With DFT-LDA, we obtain for As1 Br1 Mg2 (space group R3m) a volume of 27.2 Å³/atom. Calculations on Se4 Sn1 V1 (space group P-3m1) (biaxial ε∥ = -3.6%, (0001) plane) with r²SCAN+rVV10 yield a magnetic moment of 0.18 μ_B/atom.